We ran HSE06+BSE on cyclohexasulfur (sulphur) and found that its electron–hole binding energy of the lowest direct excitonic state is 1.067 eV and its lowest bright exciton energy is 3.068 eV. When NaLiTlPO4 (space group I-4) is calculated with HSE06+BSE, the electron–hole binding energy of the lowest direct excitonic state is 0.753 eV, the lowest bright exciton energy is 4.043 eV and the 589 nm refractive index with excitonic contributions included is 2.029. We ran G0W0+BSE on C4H12Br4FeP (space group F-43m, #216) (at 2 GPa) and found that its electron–hole binding energy of the lowest direct excitonic state is 1.830 eV, its lowest bright exciton energy is 2.858 eV and its 589 nm refractive index with excitonic contributions included is 1.850. We ran G0W0+BSE on SbNS2Cl6 (space group Immm, #71) and found that its electron–hole binding energy of the lowest direct excitonic state is 2.211 eV and its lowest bright exciton energy is 4.008 eV. When ThNF (thorium nitride fluoride) (space group R-3m, #166) is calculated with HSE06+BSE (remark: doubtful), the electron–hole binding energy of the lowest direct excitonic state is 0.523 eV and the 589 nm refractive index with excitonic contributions included is 2.352. We ran HSE06+BSE on CsICl6 (space group R-3, #148) and found that its electron–hole binding energy of the lowest direct excitonic state is 1.577 eV, its lowest bright exciton energy is 2.250 eV and its threshold energy for strong absorption (10 per micrometer) is 2.160 eV. When SrLa2SnO6 (space group R-3, #148) is calculated with HSE06+BSE (remark: doubtful), the electron–hole binding energy of the lowest direct excitonic state is 0.819 eV, the lowest bright exciton energy is 5.109 eV and the 589 nm refractive index with excitonic contributions included is 2.004. When C10H18Br2N4S2Sn (space group P-1) is calculated with HSE06+BSE (remark: doubtful: the cell's symmetry or starting geometry may have kept it from a lower structure), the electron–hole binding energy of the lowest direct excitonic state is 1.103 eV.